compound	space group	system	functional	volume [Å³/atom]
Ag8S	Immm	started as Immm	MACE-MPA-0 (machine-learned potential)	20